Calculated properties

Lu2BaO4 (Fd-3m) | DFT-r2SCAN | bandgap pressure coefficient α_P 17.6 meV/GPa | calculated dE_g/d ln V -2.11 eV | calculated dE_g^dir/d ln V -2.43 eV | K 120 GPa
CsC4O2N2H3S (C2/m) | DFT-r2SCAN | effective electron mass at 12° to the c direction 2.6 mₑ | m_e* at 12° from the (100) plane normal 9.4 mₑ | effective electron mass in the b direction 15 mₑ
Nb5V2Mo5 (C2/m) | DFT-r2SCAN | electron occupation of the 4d subshell per niobium atom 4.2 | occupied Nb 4d band centre relative to E_F -2.05 eV | electron occupation of the 3d subshell per vanadium atom 3.8 | occupied V 3d band centre relative to E_F -1.37 eV | electron occupation of the 4d subshell per molybdenum atom 5.3 | occupied Mo 4d band centre relative to E_F -2.08 eV
PdCaSr2Ba (P4/mmm) | DFT-r2SCAN | λ at the reflectance dip 400 nm | minimum reflectance of the dip 37 %